First-principles data

Co (space group Fm-3m), (001) surface, 14.1 Å film by PBE -> surface energy 2.49 J m⁻² [expt.: Co (Fm-3m): mean surface energy 2.282 J/m² (high temperature, near melting point)]
HfSeTe, neutral vacant selenium site in a sheet, 36-atom host supercell by RPBE (remark: doubtful) -> work function Φ 4.35 eV
ordered Sc₀.₇₅Al₀.₁₂₅In₀.₁₂₅N (space group P2, monoclinic) by PBEsol (remark: doubtful) -> conduction-band effective mass 0.33 m0
L10 NiFe, (110) slab, 10.7 Å thick by PBEsol -> work function Φ 4.67 eV